First-principles data

Calculations on an isolated slab with 6 metal-atom layers built from bulk non-polar Pbcn HfO2 in the (100) orientation (indexed on a 4.9 × 5.7 × 5.2 Å cell, at -3% biaxial strain, bare) with r²SCAN+rVV10 (remark: not checked against measurements; it may have no barrier to the lower form; only metastable) yield an average cation Bader charge in cation layer 1 (counted from the surface with the higher vacuum level) of 2.59 e, an average cation Bader charge in cation layer 2 (counted from the surface with the higher vacuum level) of 2.65 e, an average cation Bader charge in cation layer 3 (counted from the surface with the higher vacuum level) of 2.65 e, an average cation Bader charge in cation layer 4 (counted from the surface with the higher vacuum level) of 2.66 e, an average cation Bader charge in cation layer 5 (counted from the surface with the higher vacuum level) of 2.65 e and an average cation Bader charge in cation layer 6 (counted from the surface with the higher vacuum level) of 2.56 e.